DFT results

- monoclinic Pb₃S₂Se in P2₁/m, no. 11: LDA (remark: doubtful: it includes the strain energy of another functional's geometry) formation energy per atom -0.6 eV atom⁻¹